## rhombohedral Ga$_3$Al$_4$P$_7$ [R3], neutral P monovacancy (V$_{\mathrm{P}}$) (next to 2 Al and 2 Ga), 28-atom host supercell, chemical potentials taken from the elemental phases
PBEsol results
formation energy E$_f$: 3.85 eV

## ε-tantalum(III) nitride [P-62m], Pd at the Ta position (Pd$_{\mathrm{Ta}}$) (3-fold site), site fraction 1/18
OFR2 results
density of states within about 0.4 eV of the Fermi energy: 0.213 states/eV per atom

## tetragonal ZrTaAg (100) surface [P4/nmm], film thickness 6.8 Å
TASK results
work function: 3.09 eV

## trigonal Ta$_2$W$_2$S$_3$Se$_5$ [P3m1], neutral S monovacancy (V$_{\mathrm{S}}$) (site 2 of 3), 36-atom host supercell, chemical potentials taken from the elemental phases
HSE06 results
remark: doubtful: it includes the strain energy of another functional's geometry
formation energy E$_f$: 3.79 eV

## MgPb2S3 [P-3m1], (11-20) surface, 12.0 Å film
HSE06 results
remark: doubtful: the cells may differ in a second way, such as a distortion that only some of them made, so their differences needn't come from the stated change
E$_{vac}$ − E$_{CBM}$: 3.15 eV

## rocksalt manganese mononitride [Fm-3m], Pb at the Mn position (Pb$_{\mathrm{Mn}}$), site fraction 1/16
PBEsol results
remark: not the ground state; doubtful
total magnetization of the cell: 41.76 μB

## trigonal MgZn$_2$Se$_2$Te [P3m1], neutral Se monovacancy (V$_{\mathrm{Se}}$) (site 2 of 4), 48-atom host supercell, chemical potentials taken from the elemental phases
r2SCAN+SOC results
remark: doubtful: it includes the strain energy of another functional's geometry
formation energy E$_f$: 4.05 eV

## beta-CaB$_2$H$_8$ [P4$_2$/m], Mg at the Ca position (Mg$_{\mathrm{Ca}}$), site fraction 1/4
r²SCAN results
substitutional energy: 2.13 eV